First-principles data

According to r²SCAN+U, Sr2NiTeO6 (No. 225) (remark: has imaginary modes) has a most imaginary phonon frequency of -132 cm⁻¹ and an ω_max of 795 cm⁻¹.
At the r2SCAN meta-GGA level, BaPdAs2 (Cmcm) (remark: has imaginary modes) shows a most imaginary phonon frequency of -11 cm⁻¹ and an ω_max of 193 cm⁻¹.
At the r2SCAN meta-GGA level, Ba2CrNbS6 (No. 12) (remark: has imaginary modes) shows a most imaginary phonon frequency of -20 cm⁻¹ and an ω_max of 424 cm⁻¹.
At the r2SCAN meta-GGA level, Ag2CrSe2F (Pmmn) (remark: has imaginary modes) shows a most imaginary phonon frequency of -37 cm⁻¹.
At the r2SCAN meta-GGA level, BaTiGeO5 (No. 15) (remark: has imaginary modes) shows a most imaginary phonon frequency of -167 cm⁻¹ and an ω_max of 848 cm⁻¹.
According to r2SCAN meta-GGA, Cu2SnO3 (Imm2) (remark: has imaginary modes) has a most imaginary phonon frequency of -63 cm⁻¹.
According to r2SCAN meta-GGA, SrLaAuS3 (No. 63) (remark: has imaginary modes) has a most imaginary phonon frequency of -26 cm⁻¹ and an ω_max of 283 cm⁻¹.
At the r2SCAN meta-GGA level, Ag2PdCl4 (No. 64) (remark: has imaginary modes) shows a most imaginary phonon frequency of -17 cm⁻¹, an ω_max of 325 cm⁻¹ and a maximum longitudinal phonon frequency at the Gamma point of 325 cm⁻¹.
At the r2SCAN meta-GGA level, Ba3CaSn2O6 (No. 164) (remark: has imaginary modes) shows a most imaginary phonon frequency of -105 cm⁻¹ and an ω_max of 682 cm⁻¹.
According to r2SCAN meta-GGA, SrIrF6 (No. 225) (remark: has imaginary modes) has a most imaginary phonon frequency of -29 cm⁻¹ and an ω_max of 664 cm⁻¹.
According to r2SCAN meta-GGA, SrBiO3 (No. 12) (remark: has imaginary modes) has a most imaginary phonon frequency of -89 cm⁻¹, an ω_max of 591 cm⁻¹ and a maximum longitudinal phonon frequency at the Gamma point of 562 cm⁻¹.
According to r2SCAN meta-GGA, BiSc2MoO8 (No. 65) (remark: has imaginary modes) has a most imaginary phonon frequency of -498 cm⁻¹.